First-principles data

MgW6O12 in R3 by DFT-PBEsol → net spin moment 0.0 μB per atom
Be3CoS4 in I-42m by hybrid DFT (HSE06) → calculated E_g 3.0 eV
ScHfB4 in No. 12 by DFT-PBEsol → net spin moment 0.0 μB per atom
CaSmFeO4 in No. 39, (010)-oriented surface by r2SCAN+U → surface energy per unit area 1.1 J/m^2